DFT results

[hybrid DFT (HSE06)] InGaZnO4 [P2/m], F on O's site next to N on O's site, with its cations ordered, in its lowest form at each charge (remark: the pair may not be bound; the supercell may bias an open shell's anisotropy; not checked against measurements): P_min (q = +3, EF at VBM), lowest principal value of the elastic dipole tensor Pij (P > 0 for expansion) = 9.0 eV, middle eigenvalue of the elastic dipole tensor, charge state +3, EF at the valence band maximum (positive for lattice expansion) = 15.4 eV, maximum principal elastic dipole, charge +3, EF − E_VBM = 0 (positive for expansion) = 30.7 eV
[DFT (PBEsol)] Cu [Fm3̄m], adsorbed Cl* on the (111) facet, surface: vicinal (557) (no reconstruction), step: type A (close-packed, square microfacet), terrace width: 12.4 Å, coverage: 1 Cl per 7.6 Å of step, site: terrace-center hcp, coordination: 3 terrace Cu: height h above the ideal (unrelaxed) terrace = 1.83 Å, closest Cl-Cu contact = 2.34 Å
[hybrid DFT (HSE06)] ZrPdGe [Pnma], relaxed using the r2SCAN functional, b the shortest axis and c the longest (remark: its Fermi surface is small, so slight doping could change this greatly): average Fermi velocity = 3.95 ×10⁵ m/s
[DFT-LDA] RP Sr₅Ti₄O₁₃, (001) film biaxially strained by +0.5%, C2/c structure, indexed on the parent RP cell with a ≤ b, single domain, clamped at constant strain, 0 K (remark: the same calculation in r2SCAN+rVV10 missed its lab check; functionals disagree on whether it's polar): directionally averaged static relative permittivity εr = 413, static relative permittivity along the film normal = 42.3, total (electronic + ionic) dielectric constant along a = 600, static dielectric constant along b = 600, εc(0) = 42.3
[DFT (r2SCAN)] an As dangling bond (backed by two Ga and one As) near the interface of Al2O3 on As-terminated GaAs(001), 1.2 Å into the GaAs from interface 1, the upper As-terminated (001) face of GaAs against Al2O3, total charge +1, reaction: As-H + H in a bond of the channel → bare As + H2 (remark: one path at one site in one model; a route with other bond changes is lower; the bonds that change differ from those named; not checked against measurements): forward barrier height = 1.96 eV
[DFT (r2SCAN)] SiC [P6₃mc], stacking fault with Zhdanov notation (2,3) on (0001), 6H, Zhdanov sequence towards the Si face, periodic images of the fault 43 Å apart (remark: not checked against measurements): calculated decrease in band gap = 0.027 eV, VBM shift relative to the perfect crystal = 0.004 eV, conduction band offset relative to the perfect crystal (positive upward) = -0.023 eV
[PBEsol on r²SCAN geometries] clean W(100), one impact of a neutral 8 eV He atom, incident along the normal, on a line that passes 0.19 Å from W 1.5 Å below the top and 0.21 Å from W 4.7 Å below the top, slab at 0 K, at the moment of the greatest force on the projectile (remark: not checked against measurements; one trajectory, not a mean): E_pot relative to the resting slab plus the isolated projectile = 6.92 eV
[r²SCAN+rVV10//rev-vdW-DF2] CH₃OH/Ru(101̄1) (remark: the same calculation in rev-vdW-DF2 missed its lab check on binding energies): adsorption Gibbs free energy ΔG_ads(T, p) at T = 200 °C and p = 10 Pa, harmonic approximation = 0.20 eV, adsorption Gibbs free energy ΔG_ads(T, p) at T = 300 °C and p = 10 Pa, harmonic approximation = 0.43 eV, adsorption Gibbs free energy ΔG_ads(T, p) at T = 400 °C and p = 10 Pa, harmonic approximation = 0.66 eV